SiO on the (10-15) surface of ruthenium was studied in r²SCAN+rVV10//rev-vdW-DF2 (remark: the same calculation in rev-vdW-DF2 missed its lab check), where its energy of adsorption (negative = exothermic) equals -4.82 eV and its formation energy w.r.t. H2O(g) + SiH4(g) + H2(g) equals -3.06 eV. Within RPBE//rev-vdW-DF2, cyclo[CH2CH2CH2CH2CH2] on Ni-terminated δ-Ni2Si(100) (axes b < a < c) (remark: the same calculation in rev-vdW-DF2 missed its lab check) is found to have an energy of adsorption (negative = exothermic) of 0.10 eV and a formation energy ΔEf with respect to gaseous CH4 and H2 of 4.20 eV. WF6 adsorbate on a clean RuAl(110) substrate (molecularly adsorbed at 1.00 per nm²) was studied in vdW-DF2 (remark: the same calculation in r2SCAN+rVV10 missed its lab check; partly dissociated, with a bond stretched by over 18%; at best metastable, as a reacted form is lower in r2SCAN+rVV10), where its adsorption energy, defined as E(adsorbate/surface) − E(surface) − E(free adsorbate) equals -1.29 eV. EtI adsorbed on bare Cu(111) (molecularly adsorbed at 1.14 per nm²) was studied in r²SCAN+rVV10 (remark: this method missed its lab check), where its adsorption energy, defined as E(adsorbate/surface) − E(surface) − E(free adsorbate) equals -0.86 eV. Within RPBE//rev-vdW-DF2, Si-terminated IrSi(011) slab (axes b < a < c) carrying adsorbed N2 (remark: the same calculation in rev-vdW-DF2 missed its lab check) is found to have an energy of adsorption (negative = exothermic) of 0.05 eV and a formation energy ΔEf with respect to gaseous NH3 and H2 of 1.66 eV. O2 adsorbed on bare GaAs(110) (coverage 0.74 per nm², intact) was studied in RPBE-D3//r²SCAN+rVV10 (remark: the same calculation in r2SCAN+rVV10 missed its lab check; a bond of the surface opens), where its adsorption energy, defined as E(adsorbate/surface) − E(surface) − E(free adsorbate) equals -0.67 eV. MoF6 adsorbed on the Mo(110) surface precovered with 7.1 × 10^14 F atoms/cm² (supercell area of 1.12 nm²) was studied in r²SCAN+rVV10//rev-vdW-DF2 (remark: the same calculation in rev-vdW-DF2 missed its lab check on clean surfaces; the layer rearranges into a higher form than its reference, and a lower one may exist; an adsorbed state may be short-lived), where its energy of adsorption (negative = exothermic) equals -2.93 eV and its adsorption energy relative to that on the clean surface (positive = destabilized) equals 0.44 eV. Within RPA@PBEsol//r²SCAN+rVV10, H2O/β-Si3N4(0001) with 6.0 F nm⁻² and 6.0 NH nm⁻² (molecularly adsorbed at 0.67 per nm²) (remark: not checked against measurements) is found to have an adsorption energy, defined as E(adsorbate/surface) − E(surface) − E(free adsorbate) of -0.33 eV.